{"compound": "hexagonal PtTiGe", "space_group": "P63mc, #186", "method": "PBEsol", "ν (Hill average)": 0.332, "longitudinal sound speed in the polycrystalline material [km s⁻¹]": 4.618, "transverse wave speed cT in a polycrystalline solid [km s⁻¹]": 2.318, "elastic Debye temperature θD [K]": 308.2}
{"compound": "monoclinic InAgZr4", "space_group": "P2/m, #10", "method": "HISS", "calculated band-gap energy [eV]": 0.00}